DFT-r2SCAN predicts that polar orthorhombic (Pca21) HfO2 with Al on 6.25% of the cation sites, Sc on 6.25% of the cation sites and compensating vacancies on 3.12% of the O sites (stress-free, one quasi-random Hf28Al2Sc2O62 cell, single domain, axis 1 the long one and 3 along the polarization as counted from fluorite) (remark: not checked against measurements; functionals disagree widely) has a piezoelectric constant d33,f of a clamped film (along c) of 1.75 pm/V.
DFT (LDA) gives wz-AlN (coherently strained (0001) film, -3% biaxial, one polarization domain) (remark: not checked against measurements) a piezoelectric constant d33,f of a clamped film (along its normal) of 2.47 pm/V.
DFT-HSE06 gives polar orthorhombic (Pca2_1) ZrO2, Ge on 6.25% of cation sites, dopants filling adjacent cation planes in turn, planes normal to the polar phase's c axis (0 GPa, relaxed Zr30Ge2O64 supercell, single domain, 1-axis on the long axis, 3-axis on the polarization vector as defined from cubic fluorite) (remark: not checked against measurements) a piezoelectric constant d33,f of a clamped film (along c) of -3.85 pm/V.
r2SCAN+rVV10 gives wurtzite GaN with 8.33% Zn and 8.33% Ti on the cation sublattice ((0001) film, equibiaxial strain +2%, one SQS realization (Ga40Zn4Ti4N48), single polarization domain) (remark: this method missed its lab check) a piezoelectric constant d33,f of a clamped film (along its normal) of 3.95 pm/V.